Formula & Symmetry & Case & Method & Remark & Result & experimental value \\
\hline
Fe$_{4}$RhPd$_{4}$ & I4/mmm, No. 139 & (110) surface plane, 11.2 Å thick film & DFT (PBEsol) & - & specific surface energy 2.33 J m-2 & - \\
ordered In$_{0.25}$Ga$_{0.375}$Al$_{0.375}$P & Pm, No. 6 & $\mathrm{Ge_{In}}$ center (site 1 of 2), 1 out of 4 & HSE06 hybrid DFT & - & substitution energy E$_{sub}$ 1.47 eV & - \\
LiCr2IO6 & R3 & - & vdW-DF-cx & - & net spin moment 0.60 μ_B/atom & - \\
α-V2O5 & Pmmn & Fe substituting for V, 1 in 8 & DFT (PBEsol) & doubtful: the cell isn't fully relaxed & computed widest DOS gap near the Fermi level E$_{F}$ 0.499 eV; computed energy gap between occupied and unoccupied states 0.499 eV & undoped V2O5 (Pmmn): band gap 2.2 eV \\
orthorhombic copper germanate & - & nanosheet, thickness 1 layer & LDA+U & not the ground state & net spin moment 0.20 μ_B/atom & - \\
AgCuNiSn & R$\bar{3}$m, No. 166 & (10$\bar{1}$0) surface plane, 6.3 Å thick film & HISS & - & E$_{vac}$ − E$_{F}$ 4.62 eV & - \\
ordered Ga$_{0.75}$Al$_{0.25}$Sb & C222$_{1}$, No. 20 & $\mathrm{Ge_{Sb}}$ center (next to 4 Ga), 1 out of 16 & DFT-LDA & - & computed widest DOS gap near the Fermi level E$_{F}$ 0.225 eV; computed energy gap between occupied and unoccupied states 0.000 eV & - \\
IrPTe & P2$_{1}$/c, No. 14 & (001) surface plane, 9.1 Å thick film & SevenNet-l3i5 (machine-learned potential) & - & specific surface energy 0.62 J m-2 & - \\